{"compound": "Ca2CoRu3B4", "space_group": "C2, monoclinic", "method": "r²SCAN", "D_calc [g/cm³]": 5.82, "E_hull (compound itself excluded from the hull) [meV per atom]": 21, "atomization energy per atom [eV atom⁻¹]": 5.64, "DOS at E_F [per eV per atom]": 0.50}
{"compound": "L12 TaIr3", "space_group": "Pm-3m", "method": "r²SCAN", "D_calc [g/cm³]": 21.26, "E_hull (compound itself excluded from the hull) [meV per atom]": -160, "atomization energy per atom [eV atom⁻¹]": 8.05, "DOS at E_F [per eV per atom]": 0.28, "lab value": "density 20.6 g/cm³ (approximate)"}